Calculated properties

zinc-blende CdTe (F-43m), Ag on Cd's site next to Cl on Te's site, charge 0 by r²SCAN (remark: such values missed their lab check, which had only other elements) → average change in tellurium 3d binding energy from its perfect-crystal value for 3 atoms 3.5 Å from the defect center (initial-state approximation) -0.21 eV, average change in cadmium 3d binding energy from its perfect-crystal value for 3 atoms 3.7 Å from the defect center (initial-state approximation) 0.18 eV, average change in tellurium 3d binding energy from its perfect-crystal value for 2 atoms 4.8 Å from the defect center (initial-state approximation) 0.07 eV, average change in cadmium 3d binding energy from its perfect-crystal value for 3 atoms 5.8 Å from the defect center (initial-state approximation) -0.11 eV, average change in tellurium 3d binding energy from its perfect-crystal value for 3 atoms 5.9 Å from the defect center (initial-state approximation) 0.08 eV